DFT results

Calculations on TiSi2O6 [P43212] with r2SCANh yield a volume per atom of 14.7 Å³/atom.